r2SCAN, for the best-conducting or the mean polarisation predicts that niccolite (NiAs) (remark: above a zero of ε1 at 2.93 eV that is too damped to count) has an energy of the lowest plasmon for the best-conducting or the mean polarisation of 20.76 eV.
r2SCAN+rVV10 gives tetragonal Li3SbTe8 (space group I4/mmm) a ratio of the second-greatest to the greatest of the three principal plasma energies of 1.
HSE06 gives NiAs-type BaO (space group P63/mmc) an energy of formation of -2.43 eV per atom. Measurements on BaO (Fm-3m) find a formation enthalpy of -133.4 kcal/mol (heat of oxidation per mole of metal).
r2SCAN+U gives RaNiO3 (space group P63/mmc) a density of 7.90 g/cm³ and an energy above competing phases of -83 meV/atom.
r2SCAN+rVV10 gives rhombohedral LiVWO6 (space group R3) a net moment of 0.00 μB per atom.
r²SCAN predicts that AuCu3-type LaSn3 has a highest vibration at Γ, without the longitudinal shift of 141 cm⁻¹, a lowest optical vibration of 44 cm⁻¹ and a root-mean-square frequency of the vibrations of 88 cm⁻¹.
r²SCAN gives monoclinic ordered Zr0.5Ti0.5S2 (space group P2/m) (remark: without LO-TO splitting) a top optical phonon of 348 cm⁻¹.
Boltzmann equation in PBEsol gives monoclinic BaY2F8 (space group C2/m) (temperature: 300) a mean lattice thermal conductivity at 300 K by the Boltzmann equation in PBEsol of 2.34 W/(m K). In experiments on BaY2F8 (C2/m), the thermal conductivity is 3.5 W/(m K) (monoclinic, 300 K).